First-principles data

- CuInSiSe4 (#82): MACE-MPA-0 (machine-learned potential) (remark: without LO-TO splitting) highest Γ-point phonon frequency 386 cm-1
- scandium aluminum nitride (Sc3Al2N5) (#71): PET-OMAD-S (machine-learned potential) (remark: without LO-TO splitting) highest Γ-point phonon frequency 700 cm-1